When MgZn4O5 [P3m1] is calculated with HSE06, the E_form is -1.78 eV/atom.